Simulation summary

## Na3As (P63/mmc)
r2SCAN + SOC results
spin splitting ΔEVB: 0.00 meV
valence-band linear Rashba/Dresselhaus spin-splitting coefficient: 0.00 eV Å
conduction band spin-splitting energy: 0.00 meV
spin-splitting coefficient α for conduction electrons: 0.00 eV Å

## Sr3Sc2O5Br2 (I4/mmm)
r2SCAN + SOC results
spin splitting ΔEVB: 0.00 meV
valence-band linear Rashba/Dresselhaus spin-splitting coefficient: 0.00 eV Å
conduction band spin-splitting energy: 0.00 meV
spin-splitting coefficient α for conduction electrons: 0.00 eV Å